Computed values

RPBE run on trigonal Au5 B2 Pt10 (No. 157), (0001) surface plane, slab: large finished: E_ad of C using RPBE = 3.28 eV, energy of adsorption of CH3 (GGA-RPBE) = 0.69 eV, E_ads(C) − E_ads(CH3) (RPBE) = 2.58 eV
HSE06 run on NbIO6 (R-3) finished: atomic volume = 12.6 Å³/atom